Computed values

In the lab, CdS (P63mc) shows a Young's modulus of 45 GPa. In the lab, CdS (hexagonal, P63mc) shows a shear modulus of 15 GPa (293 K, polycrystal average from single-crystal data) and a Poisson's ratio of 0.38 (polycrystal, 293 K). hawleyite (cadmium sulfide) was studied in GGA-PBE, where its arithmetic mean of the Voigt and Reuss shear moduli equals 18.38 GPa, its Hill Young's modulus E_H equals 50.25 GPa, its elastic stiffness coefficient c11 equals 75.66 GPa, its elastic stiffness coefficient c12 equals 56.41 GPa, its elastic stiffness coefficient c44 equals 28.31 GPa and its isotropic Poisson ratio (VRH) equals 0.367.

Fe5Co2Ni3 in P4/mmm, No. 123 was studied in PET-OMat-S (machine-learned potential), where its arithmetic mean of the Voigt and Reuss shear moduli equals 62.48 GPa, its Hill Young's modulus E_H equals 165.3 GPa, its elastic stiffness coefficient c11 equals 276.5 GPa, its elastic stiffness coefficient c12 equals 40.40 GPa, its elastic stiffness coefficient c13 equals 136.8 GPa and its elastic stiffness coefficient c33 equals 224.2 GPa.

ScTaS6 in Pm was studied in LDA, where its arithmetic mean of the Voigt and Reuss shear moduli equals 32.19 GPa, its Hill Young's modulus E_H equals 81.04 GPa and its isotropic Poisson ratio (VRH) equals 0.259.

Within SevenNet-0 (machine-learned potential), Cs3Mg3Br5Cl4 in P-1 is found to have an arithmetic mean of the Voigt and Reuss shear moduli of 8.10 GPa, a Hill Young's modulus E_H of 21.05 GPa, a maximum zone-centre vibrational frequency of the computational cell of 291.1 cm-1, a mixing enthalpy with respect to R-3m CsMgCl3 and R-3m CsMgBr3 of 0.484 meV/atom, an isotropic Poisson ratio (VRH) of 0.300 and a polycrystalline longitudinal sound velocity of 2.823 km/s.

ordered Pt2Si0.5Ge0.5 in I41/amd, No. 141 was studied in PET-OMat-S (machine-learned potential), where its arithmetic mean of the Voigt and Reuss shear moduli equals 53.41 GPa, its Hill Young's modulus E_H equals 146.1 GPa, its maximum zone-centre vibrational frequency of the computational cell equals 362.9 cm-1 and its mixing enthalpy with respect to I4/mmm Pt2Si and I4/mmm Pt2Ge equals 9.224 meV/atom.

Mo3S4Se2 in Cm, No. 8 was studied in PET-OMAD-S+D3(BJ) (machine-learned potential), where its arithmetic mean of the Voigt and Reuss shear moduli equals 50.64 GPa, its Hill Young's modulus E_H equals 125.0 GPa and its isotropic Poisson ratio (VRH) equals 0.234.

Within PET-OMat-S (machine-learned potential), GaAlAsSb in Cm is found to have an arithmetic mean of the Voigt and Reuss shear moduli of 33.08 GPa and a Hill Young's modulus E_H of 82.32 GPa.

cubic perovskite CsHgF3 was studied in PW91, where its arithmetic mean of the Voigt and Reuss shear moduli equals 16.94 GPa, its Hill Young's modulus E_H equals 46.03 GPa, its elastic stiffness coefficient c11 equals 93.86 GPa, its elastic stiffness coefficient c12 equals 34.28 GPa and its elastic stiffness coefficient c44 equals 11.40 GPa.

SnPtS4 in C2/m, No. 12 was studied in LDA, where its arithmetic mean of the Voigt and Reuss shear moduli equals 30.33 GPa, its Hill Young's modulus E_H equals 75.31 GPa and its isotropic Poisson ratio (VRH) equals 0.241.

Within PET-OMAD-S (machine-learned potential), ordered In0.8Ga0.2Sb0.6P0.4 in Imm2, No. 44 is found to have an arithmetic mean of the Voigt and Reuss shear moduli of 23.18 GPa, a Hill Young's modulus E_H of 60.29 GPa, a maximum zone-centre vibrational frequency of the computational cell of 326.4 cm-1 and a mixing enthalpy with respect to Imm2 In4GaP5 and Imm2 In4GaSb5 of 20.03 meV/atom.

Within PET-OMAD-S (machine-learned potential), In2GaSb3 in P3m1, No. 156 is found to have an arithmetic mean of the Voigt and Reuss shear moduli of 21.93 GPa, a Hill Young's modulus E_H of 56.29 GPa, an elastic stiffness coefficient c11 of 75.46 GPa, an elastic stiffness coefficient c12 of 27.80 GPa, an elastic stiffness coefficient c13 of 24.92 GPa and an elastic stiffness coefficient c33 of 83.85 GPa.

Within GGA-PBEsol, Na3S2O in P3, No. 143 (remark: doubtful: the cell is unstable against strain in DFT) is found to have an arithmetic mean of the Voigt and Reuss shear moduli of 8.20 GPa, a Hill Young's modulus E_H of 22.60 GPa, an isotropic Poisson ratio (VRH) of 0.378, a polycrystalline longitudinal sound velocity of 4.395 km/s, a transverse elastic wave velocity in the polycrystal of 1.946 km/s and a Θ_D (elastic) of 244.8 K.

Hf2TiVO8 in P-1, No. 2 was studied in SevenNet-l3i5 (machine-learned potential), where its arithmetic mean of the Voigt and Reuss shear moduli equals 90.17 GPa, its Hill Young's modulus E_H equals 237.4 GPa, its maximum zone-centre vibrational frequency of the computational cell equals 765.7 cm-1, its mixing enthalpy with respect to C2/m Ti3VO8 and C2/m Hf3VO8 equals 4.412 meV/atom, its isotropic Poisson ratio (VRH) equals 0.316 and its polycrystalline longitudinal sound velocity equals 6.937 km/s.

FeCoPt in Imm2, No. 44 was studied in MACE-MPA-0 (machine-learned potential), where its arithmetic mean of the Voigt and Reuss shear moduli equals 79.84 GPa, its Hill Young's modulus E_H equals 211.6 GPa, its isotropic Poisson ratio (VRH) equals 0.325, its polycrystalline longitudinal sound velocity equals 4.864 km/s, its transverse elastic wave velocity in the polycrystal equals 2.475 km/s and its Θ_D (elastic) equals 349.8 K.

AlGa2N3 in Cmc21, No. 36 was studied in r²SCAN+D3(BJ), where its arithmetic mean of the Voigt and Reuss shear moduli equals 120.3 GPa, its Hill Young's modulus E_H equals 302.0 GPa, its mixing enthalpy with respect to P63mc AlN and P63mc GaN equals 1.487 meV/atom, its isotropic Poisson ratio (VRH) equals 0.255, its empirically predicted hardness H_V equals 18.16 GPa and its polycrystalline longitudinal sound velocity equals 8.335 km/s.

CoCuAl2 in P4/mmm, No. 123 was studied in SevenNet-0 (machine-learned potential), where its arithmetic mean of the Voigt and Reuss shear moduli equals 35.03 GPa, its Hill Young's modulus E_H equals 96.24 GPa, its elastic stiffness coefficient c11 equals 169.6 GPa, its elastic stiffness coefficient c12 equals 114.4 GPa, its elastic stiffness coefficient c13 equals 111.1 GPa and its elastic stiffness coefficient c33 equals 139.7 GPa.